1. orthorhombic Nb2AlC2 [Immm]: r2SCAN meta-GGA density 6.345 g cm⁻³, mean NN distance 2.147 angstrom, cell parameter a 3.141 angstrom, lattice parameter b 4.388 angstrom, c lattice constant 8.995 angstrom, Al-site bond length averaged over the 4 nearest neighbours 2.135 angstrom
2. hexagonal RhTiSi [P63/mmc]: r2SCAN+D3(BJ) DOS near EF (about ±0.2 eV) 0.609 states/eV per atom
3. Cs2Na2SeTe [P4mm]: PET-MAD-S 1.6 (machine-learned potential) atomic volume 37 Å3/atom
4. Sr3SnSe4 [Pm-3m]: DFT (PBEsol) polycrystalline shear wave velocity 2.333 km/s, θD from the mean sound velocity 251.1 K
5. monoclinic BiSBr [P21/m], (100) plane strained biaxially by -0.8%: MACE-MPA-0+D3(BJ) (machine-learned potential) softest optical mode frequency at q = 0 (negative if unstable) 39.66 cm^-1
6. tetragonal AlCuHf [P4/nmm]: HSE06 hybrid DFT softest optical mode frequency at q = 0 (negative if unstable) 74.13 cm^-1
7. TaSiCSn [R3m]: TM DOS near EF (about ±0.2 eV) 0.745 states/eV per atom, average Fermi velocity 3.481 10⁵ m/s
8. trigonal AlGa4BAs6 [P3m1]: r2SCAN0 calculated energy band gap 1.5 eV